Simulation summary

## orthorhombic BeGePb2Te4 (Cmmm)
PET-OMat-S (machine-learned potential) results
incompressibility: 32 GPa

## tetragonal CrCu3 (I4/mmm)
PET-OMat-S (machine-learned potential) results
incompressibility: 117 GPa

## CdZr3O (Cmcm)
MACE-MPA-0 (machine-learned potential) results
incompressibility: 125 GPa

## SrPbHgO2Cl2 (Cm)
GGA-PBEsol results
incompressibility: 44 GPa

## orthorhombic Ag4La3Pd4 (Immm)
GGA-PBEsol results
incompressibility: 95 GPa

## KHgH3 (Pm-3m)
GGA-PBEsol results
incompressibility: 48 GPa

## orthorhombic CuIn2S4V (Amm2)
MACE-MPA-0 (machine-learned potential) results
remark: doubtful: it relaxed to a cell whose proportions differ from the given one's by over 8%
incompressibility: 47 GPa

## orthorhombic C2FeSc (Amm2)
SevenNet-0 (machine-learned potential) results
incompressibility: 149 GPa

## orthorhombic PPt3Sr4 (Pmm2)
PET-OMat-S (machine-learned potential) results
incompressibility: 47 GPa

## orthorhombic AlGa3Ti4 (Pmm2), on the lattice of Zr4Ga3Al
r²SCAN results
incompressibility: 49 GPa

## HfZr3P4 (P-6m2)
PET-OMAD-S (machine-learned potential) results
incompressibility: 139 GPa

## monoclinic Br6SnZr (C2/m)
PET-OMat-S+D3(BJ) (machine-learned potential) results
incompressibility: 17 GPa

## tetragonal N2OTaY (P4mm), at 10 GPa
HSE results
incompressibility: 201 GPa

## orthorhombic Pd2Si3TiZr2 (Cmc21)
MACE-MPA-0 (machine-learned potential) results
incompressibility: 146 GPa

## orthorhombic Fe4MnNi4Pt3 (Pmmm)
GGA-PBEsol results
incompressibility: 204 GPa

## hexagonal C2GaSbSc4 (P-6m2)
GGA-PBEsol results
incompressibility: 100 GPa